Simulation summary

| crystal | space group | theory | K_0 [GPa] |
|---|---|---|---|
| Fe2GeO5 | P-1, no. 2 | r2SCAN+U | 143 |
| UH4C8O6 | P-1, no. 2 | r2SCAN+rVV10 | 27 |
| SrFe3(P2O7)2 | P21/c, no. 14 | r2SCAN+U | 96 |
| Ca3Ag2Au2 | Cmmm | r²SCAN | 47 |